Within r2SCAN on HSE06 geometries, a Mg–B defect pair (MgAl–BAl) in w-AlN (charge +1, spin 1, about Cs symmetry, nucleus: N with 3 Al at 1.91 Å and 1 Mg at 2.35 Å, 5.21 Å from the atom with the most spin) is found to have a ¹⁴N NQCC of 4.62 MHz and a spin-up minus spin-down electron count in the atom's Voronoi cell of 0.580 electrons.